First-principles data

Within RPBE on r2SCAN geometries, slip by [001] on (110) in RuAl in Pm-3m (under 3% compressive strain along the plane's normal, counting the work against that constant stress) (remark: not checked against measurements; the true top may lie between two points) is found to have a unstable stacking fault energy (also relaxed sideways) of 1125 mJ/m².